{"formula": "Au₂W₃Ta₃", "sg": "R-3, #148", "case": "2 + 2 superlattice", "xc": "PET-OMAD-S (machine-learned potential)", "isotropic shear modulus μ (Hill approximation) [GPa]": 65.33, "modulus of elasticity (Hill average) [GPa]": 179.2, "polycrystalline Poisson's ratio ν (Hill average)": 0.372, "polycrystalline longitudinal sound velocity [km s⁻¹]": 4.143, "transverse acoustic velocity vT in polycrystalline form [km s⁻¹]": 1.872, "Debye temperature from elastic constants [K]": 246.5}
{"formula": "CuPtAl3", "sg": "P2/m", "case": "1 + 1 superlattice", "xc": "MACE-MPA-0 (machine-learned potential)", "mean atomic volume [Å³/atom]": 15.5}
{"formula": "PtRuV₂", "sg": "Pmmm, #47", "case": "4 + 4 superlattice", "xc": "SevenNet-l3i5 (machine-learned potential)", "formation energy [eV per atom]": -0.35}
{"formula": "Cd₂TeSSe₄", "sg": "C2/m, #12", "case": "2 + 2 superlattice", "xc": "SevenNet-0 (machine-learned potential)", "mean atomic volume [Å³/atom]": 26.0}